Computed values

We ran transition-state theory on ωB97M-V//r2SCAN+rVV10 with a CCSD(T) cluster correction on the reaction O-H* + B2H6 → O-B2H5* + H2 (first ligand exchange) on hydroxylated α-cristobalite SiO2(101) with 4.9 single silanols per nm² (1.63 nm² cell) (remark: r2SCAN+rVV10 missed its lab check on barriers; a lower path may exist; other bonds change too) and found that its log10 r (r in s⁻¹ per free site), from the gas phase at 1 Torr and 100 °C is -9.2, its log10 r (r in s⁻¹ per free site), from the gas phase at 1 Torr and 200 °C is -6.8, its log10 r (r in s⁻¹ per free site), from the gas phase at 1 Torr and 300 °C is -5.3, its log10 r (r in s⁻¹ per free site), from the gas phase at 1 Torr and 400 °C is -4.2, its log10 k_ads→TS (k in s⁻¹) at 100 °C is -2.6 and its log10 k_ads→TS (k in s⁻¹) at 200 °C is 0.4.
When an N atom (bonded to 2 H and N, and to Al of the surface) of intact adsorbed N2H4 on amorphous Al2O3 surface with F at an areal density of 7.2 atoms/nm² (coverage 0.90 per nm²) is calculated with PBEsol ΔSCF on r2SCAN+rVV10 geometries (remark: its lab check passed, but had no case like this; one small patch, and a learned potential made the glass; the surface is metastable, as it has a lower form), the N 1s XPS binding energy referred to the vacuum level of the surface before adsorption and calibrated to a single measured peak is 408.29 eV.
When an Al5W(10-10) slab in P6322, hexagonal (outer planes as cut: Al4/Al3W/Al3W/Al4 at depths of 0.0/1.4/2.8/4.2 Å) is calculated with rev-vdW-DF2 (remark: not checked against measurements), the work function is 3.95 eV.
When the reaction Ta(CH3O)* + H* → Ta* + CH3OH* on Al-terminated Al3Ta(110) is calculated with r2SCAN+rVV10//rev-vdW-DF2 (remark: this method puts whole depositions too far uphill), the ΔE of reaction with adsorbates at infinite separation is 1.58 eV.
We ran LAK + defect scattering theory on a B-on-Al substitution in ScAl3 in Pm-3m, cubic (remark: not checked against measurements) and found that its Δρ0/c in the dilute limit is 6.63 μΩ cm per at.%.
We ran ωB97M-V//ωB97X-D3(BJ) on gaseous GaH3(SMe2) (name: (dimethyl sulfide)trihydridogallium) and found that its S 3p weight in the hole orbital created by vertical ionization is 62 %, its H 1s weight in the hole orbital created by vertical ionization is 25 %, its Ga 4p weight in the hole orbital created by vertical ionization is 8 % and its r.m.s. radius of the orbital that loses an electron on vertical ionisation is 1.9 Å.
When an O atom (bonded to 1 In, 1 Ga and 1 Zn; 3.65 Å from the defect) at an O vacancy holding one H (charge +1; as H on metal; the missing O was bonded to 2 Ga and 2 Zn; nearest metals Zn at 1.7 Å, Ga at 1.7 Å, Ga at 2.3 Å, Zn at 2.6 Å and Zn at 3.6 Å) in amorphous InGaZnO4 is calculated with HSE06 on r2SCAN geometries (remark: such values missed their lab check; a learned potential made the glass), the NQCC C_Q for ¹⁷O is 5.10 MHz.
When the initial uptake of HfCl4 after the inhibitor bis(dimethylamino)dimethylsilane (100 Pa; a full layer wherever it stays) on TiN(111), with a full layer of O in the places of the next N, and H on one O in three versus amorphous SiO2 with 4.1 OH per nm² (precursor at 10 Pa) is calculated with transition-state theory on r2SCAN+rVV10 (no better than guessing on published processes) (remark: this method missed its lab check on sticking probabilities; first steps on ideal surfaces, not a film's selectivity; one patch of a glass that a learned potential made; the slab has a lower form; this approach missed its lab check on selectivity; uptake on SiO2 is rough; uptake on oxidised TiN is rough), the orders of magnitude in uptake-rate ratio, oxidized TiN over SiO2, at 150 °C is 0.0, the orders of magnitude in uptake-rate ratio, oxidized TiN over SiO2, at 250 °C is 0.2 and the orders of magnitude in uptake-rate ratio, oxidized TiN over SiO2, at 350 °C is 0.7.
We ran r2SCAN on an O atom (bonded to 2 Ga and 2 Zn; 3.59 Å from the defect) at an O vacancy holding two H (charge +2; as one H on metal and a hydroxyl; the missing O was bonded to 2 Ga and 2 Zn; nearest metals Ga at 1.8 Å, Zn at 2.6 Å, Zn at 2.9 Å, Ga at 3.0 Å and Zn at 3.1 Å) in amorphous Ga-Zn oxide (Ga:Zn = 1:1) (remark: such values missed their lab check; a learned potential made the glass) and found that its NQCC C_Q for ¹⁷O is -3.17 MHz and its asymmetry parameter η of the electric field gradient tensor is 0.47.
We ran RPBE on rescaled r2SCAN geometries on a suspended (0001)-oriented film, 0.55 nm in thickness, of Pd2Si in P-62m, hexagonal (3 atomic layers, both faces Pd/Si-terminated and cut 1.75 Å above the next Pd/Si layer, 300 K, current along [1-100]) (remark: not checked against measurements) and found that its ballistic conductance per unit width is 4.93 G₀/nm, its ballistic conductance per unit area is 0.691 ×10¹⁵ S/m², its bulk-normalized ballistic conductance per area is 1.95 and its electrical conductivity normalized to the bulk value for the same constant relaxation time is 1.26.
When the reaction Pt(CH3)3(Cp)* + H* → Pt(CH3)2(Cp)* + CH4* on Si-terminated PtSi(011) (axes b < a < c) is calculated with optB88-vdW//rev-vdW-DF2 (remark: this method puts whole depositions too far uphill), the ΔE of reaction with adsorbates at infinite separation is -1.90 eV.
We ran r2SCAN-D4//ωB97X-D3(BJ) on the gas-phase dissociation MeCpH → C6H7 (SMILES [CH2]C1=CC=CC1) + H (parent molecule: 1-methylcyclopentadiene) (remark: not checked against measurements) and found that its bond dissociation energy at 0 K is 3.17 eV.
We ran PBEsol on polar Pca2₁ ZrO2 containing Ca on 3.12% of cation sites together with compensating O-site vacancies on 1.56% of O sites ((111) film at +3% biaxial strain, one quasi-random Zr31CaO63 cell) (remark: not checked against measurements) and found that its calculated energy gap (counting any defect levels) is 3.56 eV.
When the initial uptake of trimethylaluminium after the inhibitor bis(dimethylamino)dimethylsilane (100 Pa; a layer with a one-molecule gap in each cell wherever it stays) on pristine Ru(0001) compared to a-Al2O3 with a surface OH density of 7.2 per nm² (precursor at 10 Pa) is calculated with transition-state theory on optB88-vdW//r2SCAN+rVV10 (no better than guessing on published processes) (remark: r2SCAN+rVV10 missed its lab check on sticking probabilities; first steps on ideal surfaces, not a film's selectivity; one patch of a glass that a learned potential made; the slab has a lower form; this approach missed its lab check on selectivity; uptake on Ru(0001) may be too high), the log10(R_Ru(0001)/R_Al2O3) for uptake at 150 °C is 0.0.
We ran r2SCAN-D4//ωB97X-D3(BJ) on gaseous BMe2(AsH3) (name: (arsine)dimethylboron) (remark: not checked against measurements) and found that its VDE (rearranged anion) is 3.02 eV.
When gaseous MoOCl(NMe2)⁻ (doublet, anion of: chloro(dimethylamido)oxomolybdenum) is calculated with r2SCAN-D4//ωB97X-D3(BJ), the relative electronic energy of the quartet state (doublet = 0) is 0.09 eV.
We ran scalar-relativistic ωB97M-V on an isolated system of one neutral ruthenium atom and one neutral tin atom (lowest electronic state found, relative to the separate atoms) (remark: not checked against measurements) and found that its two-body interaction energy at 1.4 Å separation is 43.72 eV, its two-body interaction energy at 1.5 Å separation is 27.58 eV, its two-body interaction energy at 1.6 Å separation is 16.91 eV, its two-body interaction energy at 1.8 Å separation is 5.059 eV, its two-body interaction energy at 2 Å separation is 0.013 eV and its two-body interaction energy at 2.2 Å separation is -1.778 eV.
We ran r2SCAN molecular dynamics on one impact of a neutral 25 eV H atom on Cu(111) without adsorbates (incident along the normal, on a line that passes 0.71 Å from Cu at the top and 1.90 Å from Cu at the top, slab at 0 K) (remark: the total energy wasn't well conserved; the error in the total energy is over a tenth of the energy lost; the slab is thin for this impact; one trajectory, not a mean; leaves out the loss to the electrons, which may be larger) and found that its E_kin of the remaining atoms at the final time step (91 fs) is 0.50 eV, its ΔPE at the last time step (91 fs) is 0.45 eV and its energy extracted by the damping forces emulating the rest of the solid over the whole 91 fs run is 0.69 eV.
When an In atom (bonded to 5 O; 3.42 Å from the defect) at an O vacancy (charge +2; the missing O was bonded to 1 In and 2 Ga; nearest metals Ga at 1.9 Å, In at 2.5 Å, Ga at 2.7 Å, In at 3.4 Å and Ga at 3.5 Å) in amorphous indium gallium oxide with an atomic In:Ga ratio of 1:1 is calculated with HSE06 on r2SCAN geometries (remark: such values missed their lab check, which had only other elements; a learned potential made the glass; includes a lasting rearrangement of the glass), the ¹¹⁵In NQCC (C_Q) is 356 MHz.
When a Si dangling bond (backed by two Si and one O) with added F near the interface of HfO2/SiO2 on Si(001) (0.6 Å into the Si from interface 1, the upper (001) face of Si against SiO2) is calculated with HISS (remark: one site in one model; the site was built around H, so may be tight; a lower structure may be missing; not checked against measurements), the binding energy Eb referenced to an isolated F atom, positive for a bound state, with the defect charge unchanged at 0 is 6.09 eV, the F binding energy with respect to the isolated atom, Fermi energy at the valence-band edge of Si (positive if binding is favourable) is 5.59 eV, the energy required to remove F as a free atom with EF at the center of the Si bandgap is 6.09 eV and the Eb vs. free F atom (EF = EC of Si, positive if bound) is 6.09 eV.
We ran r2SCAN+rVV10 on a cluster of 5 Ti atoms on the bare GaN(10-10) surface (remark: this method missed its lab check; reactions weren't searched for, so a lower one may exist) and found that its energy of the surface-bond-breaking configuration relative to the lowest-energy intact configuration is -3.00 eV.
When HgK in P-1, triclinic (r2SCAN structure, axes a < b < c) is calculated with HSE06, the average Fermi velocity is 6.18 ×10⁵ m/s.
We ran PBEsol on wurtzite Zn0.67Mg0.33O doped with 8.33% Be on the cation sites (stress-free, one quasi-random Zn28Mg16Be4O48 cell) (remark: not checked against measurements) and found that its kt² is 11.2 %.
We ran r2SCAN on cubic SiC (3C, F-43m) doped with 7.6×10²⁰ cm⁻³ Sb (1.56% of the C sites) (periodic array of neutral dopants, at the undoped r2SCAN lattice, no spin-orbit coupling) (remark: not checked against measurements; the valence band edge is ill-defined) and found that its calculated center of gravity of the in-gap impurity band relative to the valence-band maximum is 0.18 eV, its calculated in-gap impurity band minimum (energy above the VBM) is -0.01 eV, its calculated top of the impurity band in the band gap, measured from the valence band maximum is 0.33 eV, its occupancy of the in-gap impurity band is 100 %, its percentage antimony character of the dopant-induced band in the gap is 26 % and its in-gap IB weight on the NN atoms of Sb is 10 %.